Calculated properties

compound, system, method, remark, "log10 θ_eq of the intact molecule at 250 °C, neglecting reactions"
clean molybdenum (110) surface, "bis(ethylbenzene)molybdenum adsorbed on a full inhibitor layer of acetylacetone (enol) (bound by Hacac → C5H7O2* + ½ H2; 3.3 per nm²), in-plane cell area 1.54 nm², pressure of the gas 10 Pa", transition-state theory on r2SCAN+rVV10, not checked against measurements; with estimated vibrations, -8.2